Computed values

LAK with a full core hole on r2SCAN geometries gives an O atom (of a hydroxyl; neighbours Zn at 2.05 Å (which has 4 O), In at 2.10 Å (5 O), Zn at 2.10 Å (4 O); H at 1.042 Å; 1.04 Å from the defect) at interstitial H (charge +1; as a hydroxyl; nearest metals Zn at 2.5 Å, In at 2.6 Å, Ga at 2.6 Å, Zn at 2.6 Å and Zn at 2.8 Å) in low-density amorphous InGaZnO4 (4.75 g/cm³) (smeared by 1 eV, energy axis anchored to the peak position measured for ZnO) (remark: such values missed their lab check; a learned potential made the glass; includes a lasting rearrangement of the glass) an O K-edge absorption threshold (taken at a cross-section of 0.25 Mb) of 532.84 eV, an O K-edge XAS intensity-weighted average energy (IWAE, 528–548 eV) of 539.59 eV, a position of the 1st of 2 absorption peaks at the O K edge of 537.2 eV and an E_peak (O K-edge XAS, 2nd of 2 peaks) of 539.8 eV.